We ran TASK on interstitial O near the a-Al2O3/a-InGa3Zn2O8 interface (depth 0.8 Å in amorphous InGa3Zn2O8 measured from interface 1, bonds to 1 O and 1 Zn in the +1 charge state and to 1 Al, 1 Ga and 1 Zn in the -2 state) (remark: one site in one model; the glass itself may hold the carrier; the same calculation in HSE06 missed its lab check) and found that its transition level above valence band of amorphous InGa3Zn2O8 (+1/0) is 0.71 eV.